DFT results

Within DFT-PBE, layered LiCoO2 is found to have an a of 2.848 angstrom and a unit-cell parameter c of 14.02 angstrom. In experiments on it, a = 2.814, c = 14.052 Å (α-NaFeO2 type).
NbW2S6 (Cm) was studied in PBE+D3(BJ), where its a equals 5.561 angstrom, its lattice constant b equals 9.632 angstrom, its unit-cell parameter c equals 6.174 angstrom, its density ρ equals 6.872 g/cm^3, its nearest-neighbor distance averaged over all atoms equals 2.413 angstrom and its conventional unit cell angle β equals 107.4 degrees.
Within DFT (r2SCAN), the Sb_Ge defect (site 4 of 6) in SnSiGe2 (Pm) (x_Sb = 16.7%) is found to have an a of 7.298 angstrom, a lattice constant b of 4.175 angstrom, a unit-cell parameter c of 10.27 angstrom, a ⟨d_NN⟩ (dopant site, 4-fold coordination) of 2.798 angstrom and a volume change per atom of 4.619 %.
Within DFT-PBE, NiTi2 (Fm-3m) is found to have an a of 5.850 angstrom.